Calculated properties

r2SCAN gives a Ge dangling bond (backed by two O and one Ge) with added Cl near the interface of GeO2 on Ge(001) (model 2) (a-GeO2 side of interface 1, d = 1.2 Å) (remark: one site in one model; the site was built around H, so may be tight; a lower structure may be missing; not checked against measurements) a defect passivation energy with chemical potentials set by Cl2 molecules (Fermi energy at Ge midgap, negative if exothermic) of -1.95 eV and a HCl passivation energy E_pass with 1/2 H2 evolved (EF = Ev + Eg/2 of Ge, exothermic if negative) of -0.98 eV.
HISS predicts that a Si dangling bond (Si_3≡Si•) with added Cl near the Si2N2O/Si(001) interface (1.0 Å on the silicon side of interface no. 2) (remark: one site in one model; the site was built around H, so may be tight; a lower structure may be missing; not checked against measurements) has a defect passivation energy with chemical potentials set by Cl2 molecules (Fermi energy at Si midgap, negative if exothermic) of -1.40 eV and a HCl passivation energy E_pass with 1/2 H2 evolved (EF = Ev + Eg/2 of Si, exothermic if negative) of -0.38 eV.
HISS gives an O vacancy with added Cl near the interface of amorphous HfO2 on amorphous SiO2 (2.7 Å into the amorphous HfO2 from interface 1) (remark: one site in one model; includes a wider rearrangement of the stack; a lower structure may be missing; not checked against measurements) a ΔE of the passivation reaction with Cl2 molecules as reference, EF = midgap of a-HfO2 (ΔE < 0 exothermic) of -0.61 eV and a passivation reaction energy at the midgap Fermi level of amorphous HfO2, HCl consumed and 1/2 H2 formed (negative if exothermic) of 0.41 eV.
r2SCAN predicts that a Si dangling bond (backed by three Si) with added Cl near the interface of HfSiO4 on Si(001) (0.6 Å into the Si from interface 2, the lower (001) face of Si against HfSiO4) (remark: one site in one model; the site was built around H, so may be tight; a lower structure may be missing; not checked against measurements) has a defect passivation energy with chemical potentials set by Cl2 molecules (Fermi energy at Si midgap, negative if exothermic) of -2.66 eV and a HCl passivation energy E_pass with 1/2 H2 evolved (EF = Ev + Eg/2 of Si, exothermic if negative) of -1.69 eV.
HISS gives a Se vacancy–Cl complex near the amorphous HfO2/monolayer WSe2 interface (d = 1.6 Å from interface 1 into ML WSe2) (remark: one site in one model; not checked against measurements) a passivation reaction energy (negative if exothermic) exchanging atoms with Cl2 molecules at a Fermi level at mid-gap of monolayer WSe2 of -2.05 eV and a passivation reaction energy (negative if exothermic) from HCl, releasing 1/2 H2 (Fermi level at mid-gap of monolayer WSe2) of -1.03 eV.
r2SCAN predicts that a C dangling bond (backed by three Si) with added Cl near the interface of Al2O3 on 4H-SiC(0001) (1.1 Å into the 4H-SiC from interface 2, the C face, (000-1), of 4H-SiC against Al2O3) (remark: one site in one model; the site was built around H, so may be tight; a lower structure may be missing; the passivant doesn't stay bonded at the defect; the defect moves or rebonds away from this site; its depth differs with its charge; not checked against measurements) has a reaction energy ΔE for passivation with Cl2 molecules as the atom reservoir (ΔE < 0 if exothermic, EF at midgap in 4H-SiC) of -0.01 eV and a passivation ΔE (exothermic negative) for reaction with HCl giving off 1/2 H2, Fermi level at gap center of 4H-SiC of 0.95 eV.